Computed values

r2SCAN gives a neutral N vacancy in Mg3WN4 in Pmn21 (N-rich) a formation enthalpy of 4.25 eV. r2SCAN predicts that K3Au3Ga in C2/m has a bulk modulus of 26 GPa. r²SCAN+rVV10 gives V4SiSe4S4 in F-43m a volume of 19.3 Å^3/atom. HSE06 gives La8Ga7SbO24 in P-1 a calculated E$_{gap}$ of 3.27 eV. r2SCAN gives antiperovskite Cu$_{3}$ZnN a crystal density of 7.61 g/cc, an energy relative to the most stable decomposition products of 339 meV atom⁻¹, an atomisation energy per atom of 3.31 eV/atom and an electronic DOS g(E$_{F}$) of 0.43 per eV per atom. r2SCAN predicts that Cu$_{3}$Al$_{4}$ in #230 has a crystal density of 5.03 g/cc, an energy relative to the most stable decomposition products of 40 meV atom⁻¹, an atomisation energy per atom of 3.91 eV/atom and an electronic DOS g(E$_{F}$) of 0.19 per eV per atom. r²SCAN+rVV10 gives CsDyZnTe$_{3}$ in #63 (remark: 4f moments left out) a total magnetic moment per atom of 0.00 μB/atom. r²SCAN, of the electrons alone, at long wavelengths gives stibioclaudetite (SbAsO$_{3}$) a Δn of 0.137 and an index of refraction of 2.074. r2SCAN predicts that RhIrO$_{4}$ in #65 has a bulk modulus of 277 GPa. r2SCAN predicts that ordered MnNiGe$_{0.5}$Si$_{0.5}$ in #26 has a site magnetic moment (max.) of 3.35 μ_B, a magnetic polarization J of 0.98 T, an abs((N_↑ − N_↓)/(N_↑ + N_↓)) at E$_{F}$ of 29 % and an energy by which FM order is favored over the best competing order of 38 meV per magnetic atom. RPBE gives the (001) surface of Hf4ZrN5 in I4/m an adsorption energy of intact NH$_{3}$ (RPBE) of -0.61 eV. PBEsol predicts that the (10$\bar{1}$1) surface plane of Mg$_{2}$IrCu$_{3}$ in #166 has a WF of 3.63 eV. HSE06 gives Tm$_{2}$Sn$_{2}$O$_{7}$ in #227 (remark: 4f levels left out) a calculated E$_{gap}$ of 4.50 eV. r²SCAN+rVV10 gives RbCd(NO2)3 in R3 a bulk modulus of 40 GPa. r2SCAN gives the (001) surface plane of CsAu$_{3}$Si$_{2}$ in #59 a surface energy of 0.64 J/m2. r2SCAN gives the (001) surface plane of Mn$_{11}$Ge$_{8}$ in #62 (remark: on (001), next to Mn) an E$_{a}$(H$_{2}$O* dissociation, r2SCAN) of 0.75 eV, an E$_{ads}$(dissociated H$_{2}$O, adjacent fragments, r2SCAN) of -1.09 eV and a r2SCAN transition-state energy for H$_{2}$O dissociation of -0.077 eV. G0W0 from r²SCAN gives HoCl₂F in C2/c (remark: 4f levels left out) a calculated G₀W₀ quasiparticle band gap of 8.06 eV. r²SCAN, at 300 K with vibrations predicts that Ca$_{8}$Y$_{7}$Bi$_{8}$GaSe$_{32}$ in #8 has a V(300 K) from r2SCAN with phonon contributions of 29.19 Å^3/atom. r2SCAN gives ordered Mg$_{0.8}$Zn$_{0.2}$O in #12 a formation energy per atom of -2.69 eV/atom. r2SCAN predicts that a S interstitial defect in VMoC in #156 (remark: with the framework broken) has an E$_{b}$ of one added S atom of -0.81 eV. r2SCAN predicts that Sc$_{3}$Ru$_{2}$ZnC in #123 has a crystal density of 6.21 g/cc, an atomisation energy per atom of 5.29 eV/atom and an electronic DOS g(E$_{F}$) of 0.70 per eV per atom. r2SCAN gives Ti$_{32}$ON$_{40}$ in #87 (ISPIN = 1) a crystal density of 4.73 g/cc, an atomisation energy per atom of 6.42 eV/atom and an electronic DOS g(E$_{F}$) of 0.221 per eV per atom. HSE06 with spin-orbit coupling where it matters, at 300 K predicts that BaGe$_{2}$O$_{5}$ in #64 has a HSE06 electron DOS mass of 0.33 mₑ. r²SCAN+rVV10 gives Na$_{4}$HfSe$_{4}$ in #137 a volume of 26.8 Å^3/atom.